Calculated properties

gallium zinc oxide (amorphous, 5 Ga per 1 Zn), O atom (neighbours Ga at 1.85 Å (which has 4 O), Ga at 1.92 Å (4 O), Ga at 1.97 Å (4 O); 1.42 Å from the defect) at an O vacancy (charge +2; the missing O was bonded to 3 Ga; nearest metals Ga at 2.0 Å, Ga at 2.2 Å, Ga at 2.2 Å, Ga at 3.1 Å and Ga at 3.6 Å) / r2SCAN with a full core hole (remark: such values missed their lab check; a learned potential made the glass) / E_onset(with defect) − E_onset(without defect) for the same atom's O K-edge absorption -0.07 eV / O K-edge XAS centroid shift vs. the same atom in the defect-free structure -0.76 eV
SiF₄ + BCl₃ → SiClF₃ + BCl₂F TS (ligand exchange, gas phase), singlet path / ωB97X-D3(BJ) / length of the forming B–F bond 1.56 Å / MBO(B···F) for the bond being formed 0.64
near-interface V_O–H defect in the Al₂O₃/Al₀.₂₅Ga₀.₇₅N(0001) stack, 0.8 Å into the amorphous Al2O3 from interface 1, the Ga face, (0001), of Al0.25Ga0.75N against Al2O3 / r2SCAN (remark: one site in one model; the passivant doesn't stay bonded at the defect; a nearby site is lower; a lower state of another sort isn't counted; the same calculation in HSE06 missed its lab check) / Fermi level position above the Al₀.₂₅Ga₀.₇₅N VBM where the stable charge state changes between +3 and +1 0.67 eV
ZrO₂(1̄11) (monoclinic, hydroxylated, bridging OH at 4.5 nm⁻²), C atom (bonded to H and 2 C; one of 5 alike) of intact adsorbed PhSH, coverage 0.75 per nm² / PBEsol ΔSCF on r2SCAN+rVV10 geometries (remark: not checked against measurements; at best metastable, as a reacted form is lower) / core-level C 1s binding-energy shift (relative to C bonded to H and 2 C in gaseous PhSH, a mean over 5 such atoms) -0.65 eV
reaction CH₂CHCH* + O* → CHCHCH* + OH* on the Pt(111) surface / rev-vdW-DF2 (remark: this method missed its lab check) / activation barrier with respect to the separately adsorbed reactants 1.28 eV
zinc-blende gallium arsenide in F4̄3m, H-As pair (Hᵢ–As_Ga), charge -1, C3v symmetry, local vibrational mode: the highest of 2, mainly a stretch of As-H / r2SCAN / KE(defect H)/KE(mode) 0.99 / angle of the mode eigenvector to a ⟨111⟩ axis at the defect's hydrogen atom 0 degrees
tetragonal germanium dioxide, N-As pair (N_O–As_Ge), charge +1, spin 1/2, about Cs symmetry, nucleus: As with 5 O at 1.81 to 1.86 Å and 1 N at 1.88 Å, part of the defect, 1.88 Å from the atom with the most spin / PBEsol on HSE06 geometries (remark: the isotropic part lacks core polarization; in a test radical the isotropic part was over 25% off the all-electron value) / A_iso(⁷⁵As) -94.1 MHz / b(⁷⁵As) (anisotropic hf term, A∥ = a + 2b) -2.92 MHz
zinc-blende gallium phosphide, W atom occupying a Ga lattice site, charge +1, spin 1, about Td symmetry, nucleus: Ga with 4 P at 2.35 to 2.40 Å, 3.89 Å from the atom with the most spin, mean of 12 alike / HSE06 / atomic spin population (Voronoi partitioning) 0.024 electrons / PAW-sphere s spin population of the atom 0.008 electrons / site-projected net spin of p character (PAW sphere) 0.018 electrons
gallium zinc oxide (amorphous, 1 Ga per 5 Zn), Zn atom (bonded to 3 O; 3.61 Å from the defect) at an O vacancy (charge 0; the missing O was bonded to 4 Zn; nearest metals Zn at 1.6 Å, Zn at 1.7 Å, Zn at 1.7 Å, Zn at 2.0 Å and Zn at 3.1 Å) / r2SCAN (remark: such values missed their lab check; a learned potential made the glass) / C_Q(⁶⁷Zn) 51.7 MHz / EFG tensor asymmetry 0.27
free-standing wurtzite (P6_3mc) ZnO(101̄0) slab with 6 cation layers, 2×1 cell, bare, doped with 1 Ca for Zn per 34 Å² cell, dopants in the outermost cation layer / r2SCAN+rVV10 (remark: not checked against measurements) / ⟨ECoN⟩ of Ca 3.0 / average nearest-neighbor bond length of Ca 2.181 Å / average Bader effective charge of Ca 1.58 e / mean change of the bond vectors well away from the dopants 0.00 Å
the reaction Ru(C2H5)Cp(CO)2* → Ru(C2H5)(CO)2* + (Cp)* on Ru(0001) precovered with 7.5 NH per nm², 1.59 nm² cell / RPBE//rev-vdW-DF2 (remark: the layer has a lower arrangement that the search missed; the reactant is unbound in this method, so this means little) / activation energy from the adsorbed reactant 1.31 eV
tungsten (W) in Pm3̄n, substitutional Os dopant, the lowest of the inequivalent sites / optB86b-vdW on r2SCAN geometries (remark: not checked against measurements) / Os defect formation energy (reference: elemental bulk Os) -0.19 eV
bare CoSi₂(111) slab whose topmost trilayer is Si–Co–Si, O atom (bonded to C and Ti, and to Si of the surface; one of 3 alike) of intact adsorbed Ti(OMe)4, coverage 0.91 per nm² / r2SCAN ΔSCF on r2SCAN+rVV10 geometries (remark: its lab check passed, but had no case like this) / EB(O 1s) (EF = 0, calibrated to one experimental line) 532.83 eV
o-HfO₂ (Pca2₁, polar), clamped to the polar phase's (101) plane at +3% biaxial strain, in its own lowest orientation / HSE06 on r2SCAN+rVV10 geometries (remark: not checked against measurements) / calculated energy band gap 6.02 eV
one Si atom on free-standing graphene with a V6 pore whose 6 edge carbons are each capped by one F, at the transition state for passing through / r2SCAN+rVV10 / E_def(sheet) 3.08 eV / total magnetic moment 0.00 μB
gas-phase ion-pair formation e⁻ + P(NH2)(OtBu)2 → P(OtBu)2⁺ + NH2⁻ + e⁻ / PBE0-D3(BJ)//ωB97X-D3(BJ) (remark: not checked against measurements) / reaction threshold energy from thermochemistry at 0 K 8.83 eV
β-Si3N4(0001) with 6.0 NH2 and 6.0 NH per nm², N atom (in a molecule with no bond to the surface; bonded to 2 C and Zr; accepting an H bond from N; one of 3 alike) of intact adsorbed ZrCp(NMe2)3, coverage 0.67 per nm² / PBEsol ΔSCF on r2SCAN+rVV10 geometries (remark: not checked against measurements) / N 1s core-level binding-energy shift relative to N bonded to 2 C and Zr in gaseous ZrCp(NMe2)3, averaged over 3 such atoms -0.59 eV
hafnon (hafnium silicate), Si-La pair (Si_Hf–La_Hf), in its lowest form at each charge / HSE06 (remark: the pair may not be bound; not checked against measurements) / formation energy change ΔE_form at the VBM for defect charge -3 and a -1.5% hydrostatic change in cell volume 632 meV / formation energy change ΔE_form at the VBM for defect charge -3 and a +1.5% hydrostatic change in cell volume -645 meV / ΔE_form (-2% biaxial strain, (001) plane, q = -3, EF at VBM) 1085 meV / ΔE_form (+2% biaxial strain, (001) plane, q = -3, EF at VBM) -1123 meV / strain-induced shift in formation energy for the lowest-energy defect orientation, uniaxial stress along [100], -1% strain, q = -3, EF = E_VBM 254 meV / strain-induced shift in formation energy for the lowest-energy defect orientation, uniaxial stress along [100], +1% strain, q = -3, EF = E_VBM -270 meV
hexagonal gallium nitride, Sc-Li pair (Sc_Ga–Li_Ga), net spin 2 μB at charge 0 and 1 μB at charge -1 / HISS (remark: the spin is unsure; such values missed their lab check) / vertical luminescence energy for conduction-band electron capture, initial defect charge 0 2.18 eV / E_abs for electron photoemission to the conduction band from q = -1 (vertical) 3.82 eV / vertical photoluminescence energy for hole capture at charge -1 0.24 eV / vertical optical ionization energy, hole to the valence band, initial charge state 0 1.88 eV
(101) face of α-cristobalite (SiO₂) bearing 4.9 single silanols (≡Si–OH) per square nanometre, reaction O-AlMe(OiPr)* + NH2 → O-Al(OiPr)(CH2)* + NH3 (hydrogen abstraction by a radical; following O-H* + AlMe2(OiPr) → O-AlMe(OiPr)* + CH4; the grafted Al is bonded to one O and one OH of the surface), 1.63 nm² cell / transition-state theory on r2SCAN+rVV10 (remark: not checked against measurements; a higher saddle may lie on the way; a lower path may exist; depends by tenths of an eV on whether the radical is hydrogen-bonded; depends on whether the radical takes a hydrogen bond) / log10 of the first-order rate constant in s⁻¹ for barrier crossing from the adsorbed state at 100 °C 2.8 / log10 of the first-order rate constant in s⁻¹ for barrier crossing from the adsorbed state at 200 °C 5.2
IGZO (InGaZnO₄) in P2/m, F-W pair (Fᵢ–W_In), Ga and Zn ordered in rows, charge +1, spin 1/2, on the In site with 6 O at a mean 2.19 Å, about Cs symmetry, nucleus: W with 6 O at 1.74 to 2.08 Å, part of the defect and with the most spin / r2SCAN on HSE06 geometries (remark: transition-metal guests' couplings missed their lab check; sensitive to the k-mesh; the orbital term is left out, and may be large; the isotropic part lacks core polarization; in a test radical the isotropic part was over 25% off the all-electron value) / dipolar hyperfine constant T(¹⁸³W) (A∥ = A_iso + 2T) -29.0 MHz
amorphous In-Ga-Zn oxide (In:Ga:Zn = 3:2:1), O atom (bonded to 3 In and 1 Zn; 2.79 Å from the defect) at an O vacancy (charge 0; the missing O was bonded to 1 Ga and 3 Zn; nearest metals Zn at 1.6 Å, Ga at 1.7 Å, Zn at 2.3 Å, Zn at 2.5 Å and In at 3.2 Å) / r2SCAN (remark: not checked against measurements; a learned potential made the glass; with the core hole its sign may differ) / O 1s binding energy shift in the initial-state approximation, relative to the O mean in the pristine film -0.10 eV / initial-state O 1s core-level shift (CLS) from the same atom's binding energy in the pristine structure 0.13 eV
the reaction Hf(CH2)(CH3)* → Hf(CH3)* + CH2* on Hf/N-terminated HfN(100) / RPBE//rev-vdW-DF2 (remark: this method puts whole depositions too far uphill) / reaction energy for separately adsorbed reactants and products 1.52 eV
the aqueous cleavage of the Si-N bond of Si(OH)3-NHSiH3 (a cluster model of silicon nitride) by HF, no further explicit waters, etchant at 1 mol/L, associative path / ωB97M-V/SMD//B3LYP-D4 (remark: this method missed its lab check) / reactant-complex free energy at 25 °C, referenced to the free reactants 5.8 kJ/mol / Gibbs free energy of the first transition state (Si-F bond formation and H transfer) relative to the separated reactants at 25 °C 50.2 kJ/mol / Gibbs free energy of the intermediate (adduct) relative to the separated reactants at 25 °C -41.3 kJ/mol / Gibbs energy of the Si–N cleavage transition state (TS2) at 25 °C measured from the reactants at infinite separation -30.8 kJ/mol / Gibbs energy ΔG of the post-reactive complex relative to the reactants at infinite separation (25 °C) -57.2 kJ/mol
product adduct Mo(N(CH₃)₂)Cl₄···Al(N(CH₃)₂)2Cl of the gas-phase ligand exchange between MoCl₅ and Al(N(CH₃)₂)3, doublet / ωB97X-D3(BJ) / ΔS(298 K, 1 bar) relative to separated reactants -232.2 J/(mol K) / length of the additional Mo-N bond between the two reactants 2.19 Å / MBO(Mo–N) for the additional bond between reactants 1 and 2 0.62 / sum of Hirshfeld atomic charges Σq over the fragment from reactant 1 -0.07 e / spin density summed over the first reactant's atoms 0.98
H/Ge(110), reaction GeH3SiH3(g) + H* → SiH3* + GeH4(g) (exchange with a surface group; the two bonds swap partners) at a surface Ge atom, 1.36 nm² cell / rev-vdW-DF2//r2SCAN+rVV10 (remark: not checked against measurements) / ΔE_ads before reaction (negative if bound) -0.23 eV / energy of the separated products relative to the separated reactants -0.22 eV / product-complex energy relative to the separated reactants (products adsorbed, not yet desorbed) -0.37 eV / E_des (product) 0.16 eV
CH₃ adsorbed on Si-terminated IrSi(011) (axes b < a < c) precovered with 19.1 Ir per nm², 1.57 nm² cell / RPBE//rev-vdW-DF2 (remark: the same calculation in rev-vdW-DF2 missed its lab check on clean surfaces; an adsorbed state may be short-lived) / adsorbate binding energy (negative = attractive) -2.23 eV / ΔΔE_ads vs. clean surface (positive = weaker binding) 0.07 eV
cubic indium phosphide in F4̄3m, Pt in an interstitial position, in the lowest form on its migration path / PBEsol (remark: the same calculation in r2SCAN missed its lab check) / relaxation volume in charge state 0 12.5 Å³
rutile (titanium dioxide), Pd atom occupying a Ti lattice site, charge -2, spin 1, about D2h symmetry, nucleus: Ti with 6 O at 1.86 to 2.00 Å, 3.57 Å from the atom with the most spin, mean of 4 alike / DD-PBE0 on HSE06 geometries (remark: hardly checked against measurements for such a metal; much of the isotropic part may be the PAW potential's error; the orbital term is left out, and may be large) / ⁴⁷Ti isotropic hyperfine coupling constant 0.99 MHz
Ga atom dissolved interstitially in amorphous TiO₂, Fermi level at mid-gap / DD-PBE0 on r2SCAN geometries (remark: not checked against measurements; a learned potential made the glass) / equilibrium charge state 3 e
Y/Al co-doped BaTiO₃ perovskite (4 Y replacing Ba and 4 Al replacing Ti per 8 f.u.), one quasi-random cell, stress-free, space group P1 / PBEsol (remark: not checked against measurements) / ω_max(Γ) (optical modes, 40-atom cell, no LO-TO splitting) 795 cm⁻¹
C in Fd-3m, Be on C's site next to N on C's site, charge +1, spin 1, about C3v symmetry, nucleus: C with 4 C at 1.51 to 1.55 Å, 1.51 Å from the atom with the most spin, mean of 6 alike / HSE06 / ¹³C Fermi contact term a -1.42 MHz / axial component b of the carbon-13 hyperfine tensor (A∥ = a + 2b) 2.09 MHz / atomic spin population (Voronoi partitioning) 0.026 electrons / site-projected net spin of p character (PAW sphere) 0.017 electrons